According to r²SCAN, LiSr$_{2}$Be(B$_{2}$O$_{5}$)(BO$_{3}$) (P2$_{1}$/c, no. 14) has a Be quadrupolar coupling magnitude of 0.134 MHz and a highest Be NQR frequency of 0.075 MHz. According to r²SCAN, BiScSbO$_{6}$ (P$\bar{3}$1c, no. 163) has a Sc quadrupolar coupling magnitude of 17.0 MHz, a highest Sc NQR frequency of 3.64 MHz, an antimony electric field gradient (V$_{zz}$) of 4.71 ×10²¹ V/m², a quadrupole asymmetry parameter for antimony of 0.00, a Sb quadrupolar coupling magnitude of 61.8 MHz and a highest Sb NQR frequency of 18.5 MHz. At the r²SCAN level, Sr$_{2}$Ca$_{5}$Sn$_{3}$N$_{2}$ (Cmmm, no. 65) shows a N quadrupolar coupling magnitude of 0.683 MHz and a highest N NQR frequency of 0.593 MHz. At the r²SCAN level, Sc$_{2}$Co$_{2}$Sn (Immm, no. 71) shows a Co quadrupolar coupling magnitude of 27.8 MHz, a highest Co NQR frequency of 5.73 MHz, a tin electric field gradient (V$_{zz}$) of 12.9 ×10²¹ V/m² and a quadrupole asymmetry parameter for tin of 0.90. At the r²SCAN level, ordered Rb$_{0.5}$K$_{1.5}$O$_{3}$ (R$\bar{3}$c, no. 167) shows a K quadrupolar coupling magnitude of 3.50 MHz, a highest K NQR frequency of 1.82 MHz, an oxygen electric field gradient (V$_{zz}$) of 25.3 ×10²¹ V/m², a quadrupole asymmetry parameter for oxygen of 0.67, an O quadrupolar coupling magnitude of 15.6 MHz and a highest O NQR frequency of 4.37 MHz. At the r²SCAN level, ScHf$_{2}$Zr (R3m, no. 160) shows a Zr quadrupolar coupling magnitude of 13.1 MHz and a highest Zr NQR frequency of 3.92 MHz. At the r²SCAN level, K$_{3}$ScCr$_{2}$Se$_{6}$ (C2/m, no. 12) shows a Cr quadrupolar coupling magnitude of 0.443 MHz and a highest Cr NQR frequency of 0.224 MHz. According to r²SCAN, MnZrTiSe$_{4}$ (Cm, no. 8) has a Zr quadrupolar coupling magnitude of 14.7 MHz, a highest Zr NQR frequency of 4.40 MHz, a titanium electric field gradient (V$_{zz}$) of -3.19 ×10²¹ V/m², a quadrupole asymmetry parameter for titanium of 0.54, a Ti quadrupolar coupling magnitude of 19.1 MHz and a highest Ti NQR frequency of 3.96 MHz. At the r²SCAN level, SrNiAgGe$_{2}$ (I$\bar{4}$m2, no. 119) shows a Ni quadrupolar coupling magnitude of 0.979 MHz, a highest Ni NQR frequency of 0.489 MHz, a silver electric field gradient (V$_{zz}$) of 2.60 ×10²¹ V/m², a quadrupole asymmetry parameter for silver of 0.00, a germanium electric field gradient (V$_{zz}$) of 7.10 ×10²¹ V/m² and a quadrupole asymmetry parameter for germanium of 0.36. According to r²SCAN+U, ZnMnTeO$_{6}$ (P$\bar{3}$1c, no. 163) has a Mn quadrupolar coupling magnitude of 4.94 MHz, a highest Mn NQR frequency of 1.48 MHz, a tellurium electric field gradient (V$_{zz}$) of 4.58 ×10²¹ V/m², a quadrupole asymmetry parameter for tellurium of 0.02, an oxygen electric field gradient (V$_{zz}$) of -11.6 ×10²¹ V/m² and a quadrupole asymmetry parameter for oxygen of 0.52. At the r²SCAN level, Zr$_{2}$Cr$_{3}$Mn (C2/m, no. 12) shows a Mn quadrupolar coupling magnitude of 23.7 MHz and a highest Mn NQR frequency of 6.71 MHz. According to r²SCAN, CaCuF$_{5}$ (C2/c, no. 15) has a Cu quadrupolar coupling magnitude of 37.0 MHz and a highest Cu NQR frequency of 20.8 MHz.